Calculated properties

Si substituting for Al near the a-Al2O3/a-InGa3Zn2O8 interface, layer: amorphous Al2O3, distance from interface 2: 0.3 Å, bonded atoms: 4 O by TASK (remark: one site in one model; shallow levels aren't counted) → stable charge across the gap of amorphous InGa3Zn2O8 1 e